Calculated properties

| formula | case | functional | remark | result |
|---|---|---|---|---|
| α-cristobalite SiO2(101) with 4.9 NH2 per nm² | band of the twist of NH2 bonded to Hf and Si (the higher in wavenumber of 2 such; one mode per cell) at the reacting site after the step N-H* + HfCl4 → N-HfCl3* + HCl, 1.6 nm² cell | rev-vdW-DF2 | such values missed their lab check in r2SCAN+rVV10; one of several forms of this termination; the product may have lower forms | band position (harmonic approximation) 1004 1/cm |
| hydroxylated α-Al2O3 (0001) facet with bridge-bonded OH at a surface concentration of 15.3/nm² | surface Al atom (bonded to 5 O; 1.4 Å below the adsorbate-free surface's top heavy atom) beside the adsorbed product of the step O-H* + MoCl5 → O-MoCl4* + HCl, at a coverage of 0.73/nm² | r2SCAN ΔSCF on r2SCAN+rVV10 geometries | its lab check passed, but had no case like this; the product may have lower forms | Al 2p3/2 CLS relative to the substrate component 0.34 eV; initial-state contribution to the Al 2p3/2 core-level shift relative to the substrate peak 0.19 eV; Al 2p3/2 core-level shift from the substrate line (final-state part only) 0.15 eV |
| near-interfacial V_O defect with one N atom added, a-HfO2 on a-In3GaZn2O8 | 6.4 angstroms inside the In3GaZn2O8 (amorphous) from interface 1 | r2SCAN | one site in one model; shallow levels aren't counted; includes a wider rearrangement of the stack | lowest-formation-energy charge state with the Fermi level at the valence band edge of amorphous In3GaZn2O8 3 e; q at EF = E_CBM of amorphous In3GaZn2O8 -1 e |
| amorphous-phase InGaZnO4 | Zn atom (bonded to 4 O at 1.99 to 2.02 Å), sample 7, generated by quenching, no defect introduced | r2SCAN | such values missed their lab check; a learned potential made the glass | C_Q (e²qQ/h) of ⁶⁷Zn 15.0 MHz; EFG tensor asymmetry 0.39 |
| SeF4⁻ + O dissociation channel of electron attachment to an isolated SeOF4 molecule | - | B2GP-PLYP-D3(BJ)//ωB97X-D3(BJ) | not checked against measurements | 0 K thermochemical threshold energy -0.57 eV |
| the aqueous conversion of [Pb(C4H4O6)(H2O)] (distorted seesaw, singlet, ligand bound by 1 alcohol OH and 2 carboxyl O, protonated at alcohol O and coordinated alcohol O) to [Pb(C4H4O6)(H2O)3] (square pyramidal, singlet, ligand bound by 2 carboxyl O, protonated at alcohol O ×2) | balanced by liquid water; ligand, in any protonation state: L-tartrate | r2SCAN-D4/SMD//B3LYP-D4 with no outer waters | not checked against measurements | standard-state Gibbs free energy change (25 °C) 9.7 kJ/mol |
| two-atom system of uncharged Na and Hf in free space | different orbitals for different spins, lowest state found | scalar-relativistic Hartree-Fock | unlike r2SCAN's | 2M_S at R = 0.9 Å 3; 2M_S at R = 1 Å 3; 2M_S at R = 1.1 Å 3 |
| diamond cubic Si | Ta substitutional (Ta(Si)), net magnetization 0 μB (q = +1), 1 μB (q = 0) | HISS | such values missed their lab check | vertical emission energy for radiative electron capture at charge state +1 0.41 eV; Franck-Condon photoionization energy for hole release from charge +1 1.00 eV |
| H interstitial in amorphous In-Ga-O (In:Ga = 1:5) | structure 5, 180 atoms per cell, EF = EC, μ = ½E(H2) | HISS | a learned potential made the glass; not checked against measurements | defect formation energy at the lowest-energy site, q = +1 -0.26 eV; ΔEf(q = -1) at the lowest-energy site, with q = -1 limited to the hydride -0.09 eV |
| the gas-phase dissociative electron attachment e⁻ + POF2 → PF2 + O⁻ | - | PBE0-D3(BJ)//ωB97X-D3(BJ) | not checked against measurements | 0 K thermochemical threshold energy 3.69 eV |
| missing oxygen atom in amorphous In-Ga-Zn oxide with In, Ga and Zn in the atomic ratio 2:1:1 | 171-atom model no. 3 | HSE06 | a learned potential made the glass; not checked against measurements | effective long-range hopping barrier with the deepest site as energy zero, charge +2 1.31 eV |
| vitreous Y2Si2O7 | reaction Si-O + H2O → Si-OH + H-O of one molecule with one Si-O bond, mean of representative bonds, n = 3 | rev-vdW-DF2 on r2SCAN+rVV10 geometries | the same calculation in r2SCAN+rVV10 missed its lab check on reaction energies; a learned potential made the glass; the search is unsure in glasses with a metal; many such bonds gave no path; at some sites the attacked bond doesn't fully break | product-state energy with the free molecule plus empty glass as the zero of energy (negative = more stable) 0.79 eV |